We ran r2SCAN meta-GGA on the manganese iron niobium oxide MnFe2NbO6 (P1) and found that its largest atom-resolved magnetic moment is 3.93 Bohr magnetons, its volume magnetization μ0M is 0.43 T and its ferromagnetic stabilization energy relative to the lowest competing magnetic order is -144.9 meV per magnetic atom.